DFT results

At the HISS level, Sn-on-In substitutional defect near the amorphous HfO$_2$/amorphous In$_2$O$_3$ heterointerface (within non-crystalline In$_2$O$_3$, 6.6 Å from interface no. 1) (remark: one site in one model; shallow levels aren't counted) shows a lowest-formation-energy charge state across the whole amorphous In$_2$O$_3$ band gap of 1 e.
At the PBEsol level, W_3 cluster on uncovered β-Mo$_2$N(001) (remark: the same calculation in r2SCAN+rVV10 missed its lab check; reactions weren't searched for, so a lower one may exist) shows a ΔE (surface-bond-breaking vs lowest-energy intact configuration) of -0.25 eV.